At the DFT-r2SCAN level, a freestanding 0.95-nm-diameter nanowire oriented along the [100] direction of titanium silicide (TiSi2) (#70) (a shortest and c longest, Ti8Si16 per period, 24 atoms in total) shows a proportion of bulk bonds up to 3.06 Å long missing from the unrelaxed as-cut structure of 25 % and a fraction of undercoordinated atoms in the ideal bulk-cut structure of 79 %.

According to rev-vdW-DF2, MoOF adsorbed on the Mo(110) surface precovered with 7.1 × 10^14 N atoms/cm² (surface cell area 1.12 nm²) (remark: the layer rearranges into a higher form than its reference, and a lower one may exist) has a sum of net atomic Bader charges over the adsorbate of -0.49 e, a ΔΦ_ads of 0.30 eV and a highest harmonic wavenumber of the adsorbate of 626 cm-1.

According to harmonic transition-state theory on rev-vdW-DF2, splitting of chemisorbed SiHF2 into adsorbed SiHF and a fluorine adatom on Si-terminated CoSi2(111) (remark: this method missed its lab check on barriers) has a log10 of the forward rate constant in s⁻¹ at 200 °C of 7.6, a log10 of the forward rate constant in s⁻¹ at 300 °C of 8.4, a log10 of the forward rate constant in s⁻¹ at 400 °C of 9.0 and a log10 of the reverse reaction rate per site in s⁻¹ at unit coverages and 300 °C of 10.3.

At the DFT-r2SCAN level, mode I cleavage on (001) in hafnium oxide (HfO2) (#14) (monoclinic baddeleyite phase, a < b < c, β = 100°, cleaved between atomic layers 0.21 Å apart, both surfaces O-terminated) (remark: on a k-mesh that may miss the band edges) shows a computed Eg (rigid opening δ = 0.15 Å) of 4.56 eV, a computed Eg (rigid opening δ = 0.3 Å) of 4.37 eV, a computed Eg (rigid opening δ = 0.45 Å) of 4.10 eV, a computed Eg (rigid opening δ = 0.49 Å) of 4.04 eV, a computed Eg (rigid opening δ = 0.6 Å) of 3.90 eV and a computed Eg (rigid opening δ = 0.8 Å) of 3.74 eV.